Q: What does PET-OMat-S (machine-learned potential) give for the (110) face of IrNiCuAl in F-43m, no. 216 (4.1 Å thick film)?
A: The surface energy γ is 1.82 J m⁻².